DFT results

crystal & symmetry & system & functional & energy measured from that of the P4mm ordering with an unlike-pair fraction of 17% [meV/atom] \\
\hline
Ti$_{2}$Nb$_{2}$WRu$_{3}$ & P4mm & P4mm order with 33% unlike pairs & RPA@r²SCAN & -12.57 \\